{"formula": "monoclinic ordered GaP0.25As0.25Sb0.5", "sg": "Pm", "case": "uniaxially strained by -2.4% along [100]", "xc": "PBE", "strain energy Es [meV per atom]": 3.035, "uniaxial stress σ (positive in tension) [GPa]": -1.490}
{"formula": "rhombohedral Pb2SnHfO6", "sg": "R3m", "case": "-4.5% strain along the [11-20] axis, no transverse cell relaxation", "xc": "PET-MAD-S 1.6 (machine-learned potential)", "strain energy Es [meV per atom]": 24.94, "uniaxial stress σ (positive in tension) [GPa]": -13.19}
{"formula": "rhombohedral LaIr3", "sg": "R-3m", "case": "uniaxially strained by +1% along [1-100]", "xc": "MACE-MPA-0 (machine-learned potential)", "remark": "doubtful: the cells may differ in a second way, such as a distortion that only some of them made, so their differences needn't come from the stated change", "strain energy Es [meV per atom]": -2.086, "uniaxial stress σ (positive in tension) [GPa]": 0.461}
{"formula": "orthorhombic KLaZr2O6", "sg": "Pmma", "case": "biaxially strained by -0.75% in the (001) plane", "xc": "CHGNet 0.3.0 (machine-learned potential)", "strain energy Es [meV per atom]": 1.080, "average in-plane stress (tensile positive) [GPa]": -1.652}
{"formula": "triclinic Si2GeN4", "sg": "P1", "case": "uniaxially strained by +0.5% along [010]", "xc": "GFN1-xTB (tight binding)", "strain energy Es [meV per atom]": 0.187, "uniaxial stress σ (positive in tension) [GPa]": 1.004}
{"formula": "tetragonal ordered W0.75Mo0.25O3", "sg": "I4mm", "case": "uniaxially strained by -2.4% along [110]", "xc": "PET-OMAD-S (machine-learned potential)", "strain energy Es [meV per atom]": 5.060, "uniaxial stress σ (positive in tension) [GPa]": -4.825}
{"formula": "monoclinic ordered Ga0.5Al0.5BN2", "sg": "Cm", "case": "uniaxially strained by -1.5% along [001]", "xc": "PBEsol", "strain energy Es [meV per atom]": 2.889, "uniaxial stress σ (positive in tension) [GPa]": -7.288}
{"formula": "Co3Ni2Si10", "sg": "C2/m", "case": "-2.4% biaxial strain in the (001) plane", "xc": "GFN1-xTB (tight binding)", "strain energy Es [meV per atom]": 6.872, "average in-plane stress (tensile positive) [GPa]": -2.916}